Computed values

crystal; symmetry; system; theory; remark; result
Ag2Ga2STe3; C2; Sb substituting for Te (site 1 of 2), 1 in 12; MACE-MPA-0 (machine-learned potential); -; substitution energy E_sub 0.82 eV
cubic TiV₂Ir; F4̄3m, #216; (110) surface plane, film 8.5 angstroms in thickness; DFT-PBEsol; -; electron work function 4.66 eV
rhombohedral ordered In₀.₅Ga₀.₅P; R3̄m, #166; (112̄0) surface plane, film 4.0 angstroms in thickness; WC; doubtful: it includes the strain energy of another functional's geometry; E_surf 0.69 J/m2
orthorhombic BaGa₂Si₂; Cmcm, #63; -; DFT (LDA); -; density of states within about 0.2 eV of the Fermi energy 0.176 states/eV per atom
monoclinic Fe₃Pt₄Ni₂; C2/m, #12; (100) surface plane, film 3.9 angstroms in thickness; DFT-r2SCAN; -; "density of states within about 0.2 eV of the Fermi energy 0.690 states/eV per atom; spin polarisation near the Fermi level -57.20 %"
tetragonal TaW₅Mo₄; P4/mmm, #123; -; DFT-r2SCAN; -; "cell length a 3.169 angstrom; c-axis length 15.91 angstrom; ρ_calc 15.42 g/cm^3; average nearest-neighbor distance 2.739 angstrom; minimum distance between any two atoms 2.729 angstrom"
tetragonal B₄C₂SeS; I4̄, #82; -; DFT-r2SCAN; -; "strong-absorption edge at α = 10 × 10⁴ cm⁻¹ 4.284 eV; 589 nm reflectivity 24.03 %; refractive index at a wavelength of 589 nm 2.923; absorption index k at 589 nm 0.005; refractive index at a wavelength of 193 nm 4.055; absorption index k at 193 nm 2.184"
hexagonal ScVB₄; P6/mmm, #191; (112̄0) surface plane, film 7.6 angstroms in thickness; DFT-PBEsol; -; density of states within about 0.2 eV of the Fermi energy 0.355 states/eV per atom
Cu4Si2SeS5; Cm; -; DFT (LDA); -; theoretical VBM–CBM gap 1.33 eV
trigonal In₄N₃As; P3m1, #156; (112̄0) surface plane, film 9.2 angstroms in thickness; DFT-r2SCAN; -; E_surf 0.70 J/m2
orthorhombic ZrNb₂VN₄; Pmm2, #25; -; DFT-r2SCAN; -; "cell length a 2.977 angstrom; cell parameter along the b axis 5.469 angstrom; c-axis length 5.165 angstrom"
tetragonal Cr₃Si₄; I4/mmm, #139; -; r2SCAN+rVV10; -; density of states within about 0.2 eV of the Fermi energy 0.361 states/eV per atom
tetragonal ordered Hf₀.₈Ti₀.₂Zn; P4/mmm, #123; -; HISS+SOC; -; theoretical VBM–CBM gap 0.00 eV
cubic PdBiAs; P2₁3, #198; (001) surface plane, film 12.7 angstroms in thickness; rVV10; -; density of states within about 0.2 eV of the Fermi energy 0.413 states/eV per atom
orthorhombic Cu₃AsS₂Se₂; Fmm2, #42; -; DFT-PBEsol; -; density of states within about 0.4 eV of the Fermi energy 0.359 states/eV per atom
cubic BaSrSi; F4̄3m, #216; neutral V_Ba defect, 24 atoms/cell; r2SCAN+D4; doubtful: the moment doesn't fit the electron count, so bands are partly filled on this k-mesh; "total spin magnetic moment of the cell 0.667 Bohr magnetons; largest local spin magnetic moment μ_spin 0.067 Bohr magnetons"
hexagonal Ta₂Nb₂MoP₅; P6̄m2, #187; neutral Taᵢ defect, 30 atoms/cell; optB88-vdW; -; density of states within about 0.4 eV of the Fermi energy 0.389 states/eV per atom
cubic Au₃VSe₄; P4̄3m, #215; neutral v_Se defect, 32 atoms per supercell, pure elements as reference; SevenNet-l3i5 (machine-learned potential); -; formation enthalpy 1.20 eV
orthorhombic SrCaHgAs₂; Cmc2₁, #36; -; DFT-HSE06; -; "cell length a 4.385 angstrom; cell parameter along the b axis 17.25 angstrom; c-axis length 7.069 angstrom; ρ_calc 5.941 g/cm^3; average nearest-neighbor distance 2.839 angstrom; minimum distance between any two atoms 2.681 angstrom"
corundum-type V₂O₃; R3̄c, #167; N_O defect, substituted fraction x = 1/24; DFT-PBEsol; doubtful; substitution energy E_sub 2.47 eV
Mg3PdCu; Cmcm; (100) surface, 8.9 Å film; MS-PBEl; -; density of states within about 0.2 eV of the Fermi energy 0.407 states/eV per atom
FeW15B8; Imm2; -; r2SCAN+rVV10; -; "density of states within about 0.4 eV of the Fermi energy 0.477 states/eV per atom; spin polarisation near the Fermi level -5.79 %; largest local spin magnetic moment μ_spin 2.461 Bohr magnetons"
orthorhombic MnFe₄Co₂; Fmm2, #42; Ru_Fe defect (next to 6 Fe and 2 Mn), doped with 25% ruthenium; DFT-PBEsol; doubtful; "cell length a 2.677 angstrom; cell parameter along the b axis 4.221 angstrom; c-axis length 28.01 angstrom; average nearest-neighbor distance at the 8-coordinate dopant site 2.509 angstrom; atomic volume change ΔΩ/Ω_0 4.266 %"
tetragonal InGa₆AlN₈; P4̄m2, #115; neutral V_Ga defect (site 2 of 2), 32 atoms/cell; DD-RSH-CAM; doubtful; theoretical max. energy gap near E_F 1.413 eV
monoclinic ScHfZr₂N; P2/m, #10; W_Zr defect, substituted fraction x = 1/12; DFT-PBEsol; -; density of states within about 0.4 eV of the Fermi energy 0.904 states/eV per atom
chalcopyrite ZnGeAs2; I-42d; Pd substituting for Zn, 12.5% Pd; DFT-r2SCAN; -; "cell length a 5.671 angstrom; c-axis length 11.23 angstrom; average nearest-neighbor distance at the 4-coordinate dopant site 2.424 angstrom; atomic volume change ΔΩ/Ω_0 0.089 %"
trigonal RbLiSnCl₆; P312, #149; (112̄0) surface plane, film 6.5 angstroms in thickness; HSE12; -; theoretical E_g (direct) 4.855 eV
H4CdCN2OCl2; P-1; Te substituting for Cl (2-fold site), 1 in 8; HSE06+D3(BJ); -; substitution energy E_sub 3.24 eV
zinc-blende HgSe; F4̄3m, #216; Mn_Hg defect, substituted fraction x = 1/16; DFT-PBEsol; -; theoretical electronic gap between occupied and empty levels 0.000 eV
1T-TiS₂; P3̄m1, #164; Re_Ti defect, substituted fraction x = 1/9; vdW-DF3-opt2; -; substitution energy E_sub 3.38 eV
tetragonal Ba₂Ti₅O₉; P4/mmm, #123; neutral V_O defect (site 1 of 4), 32 atoms per supercell, pure elements as reference; SevenNet-l3i5 (machine-learned potential); -; formation enthalpy 6.15 eV
rhombohedral Cd₇ZnSeTe₇; R3m, #160; neutral V_Te defect (site 6 of 7), 48 atoms/cell; DFT-HSE06; -; "theoretical max. energy gap near E_F 1.530 eV; theoretical electronic gap between occupied and empty levels 1.530 eV"